{"formula": "zircon-type hafnium(IV) silicate", "case": "Be on the Si site", "xc": "HSE", "remark": "this charge state isn't settled", "shortest Be–O bond length, q = -1 [Å]": 1.60, "Be displacement from the ideal lattice site, charge state -1 [Å]": 0.15, "shortest Be–O bond length, q = -2 [Å]": 1.63, "Be displacement from the ideal lattice site, charge state -2 [Å]": 0.01}